crystal & space group & case & theory & PBEsol equilibrium volume [Å^3/atom] & PBEsol formation enthalpy ΔH$_f$ at 0 K [eV per atom] \\
\hline
Zr$_9$O$_{10}$ & C2, monoclinic & compare: mixture & PBEsol & 12.23 & -2.873 \\
YCuO$_3$ & Pbcm, orthorhombic & compare: mixture & PBEsol & 11.90 & -2.133 \\